Calculated properties

At the PBEsol level, Cu on the Zn site in ZnSiP2 (zinc silicon diphosphide) in P3m1, trigonal (Cu doping level: 25%) shows a length of lattice vector a of 3.695 Å, a lattice constant c of 6.245 Å, a mean dopant–neighbour distance over the 4 closest atoms of 2.216 Å and a change in cell volume per atom of -2.134 %.

According to LDA, a (1 0 0)-oriented SnTiO4 surface in I-4m2, tetragonal (thickness t = 5.7 Å) has a VBM depth below vacuum of 6.68 eV.

According to LDA, B2 nickel monoaluminide in Pm-3m, cubic (remark: doubtful: it includes the strain energy of another functional's geometry) has an enthalpy of formation of -0.67 eV atom⁻¹. Experimentally, it has a formation enthalpy of -120 kJ/mol, or -0.61 eV/atom (B2).

According to PBE+SOC, a (100) film of NiGe (about 8 Å thick) has a work function of 4.44 eV.

According to PW91, Zn on the Ga site (next to 4 As) in Ga3As2Sb in I-4m2, tetragonal (site fraction 1/15) (remark: doubtful: it includes the strain energy of another functional's geometry) has a substitution energy of 0.44 eV.

According to HSE06@PBE, the (11-20) surface of YAlO3 in R-3c (10.6 Å film) has an E_vac − E_CBM of 2.11 eV.

At the r2SCAN level, ordered Cs0.5Rb0.5AsO2 in Pmc2_1, orthorhombic shows a hole conductivity effective mass (directional harmonic mean) of 3.355 m_0 and a mixing energy relative to RbAsO2 and CsAsO2 in the Pbcm structure of 6.401 meV/atom.

At the PBEsol level, the neutral Ge vacancy (site 2 of 2) in ordered Hf0.5Zr0.5GeO4 in I-4, tetragonal (cell size N_atoms = 24) shows a mean outward NN displacement Δr around the defect of 0.175 Å and a max. displacement of host atoms of 0.193 Å.